Cu2ZnGeTeS3 in Cm, no. 8 by phonons at Γ and the response to a field (r²SCAN) → static dielectric constant ε_s (AMSET input) 12.2, effective POP energy 33 meV
Zn3Al2Se6 in R3 by phonons at Γ and the response to a field (r²SCAN) → static dielectric constant ε_s (AMSET input) 8.8, effective POP energy 30 meV
ordered CdTe0.5S0.5 in P3m1, no. 156 by phonons at Γ and the response to a field (r²SCAN+rVV10) → static dielectric constant ε_s (AMSET input) 10.2, effective POP energy 28 meV
CaMgGe2O6 in C2/c by phonons at Γ and the response to a field (r²SCAN) → static dielectric constant ε_s (AMSET input) 8.9, effective POP energy 65 meV
CdSiP2 in I-42d by phonons at Γ and the response to a field (r²SCAN+rVV10) → static dielectric constant ε_s (AMSET input) 12.0, effective POP energy 40 meV
SrCaSi in Pnma by phonons at Γ and the response to a field (r²SCAN) → static dielectric constant ε_s (AMSET input) 24.6, effective POP energy 28 meV
lithium metavanadate (LiVO3) in R-3, no. 148 by phonons at Γ and the response to a field (r²SCAN) → static dielectric constant ε_s (AMSET input) 23.4, effective POP energy 75 meV
SrGeSe2 in P21/c, no. 14, temperature: 600, bands: hse06, carriers: electrons, doping: 19 by phonons at Γ and the response to a field (r²SCAN+rVV10) → static dielectric constant ε_s (AMSET input) 13.9, effective POP energy 19 meV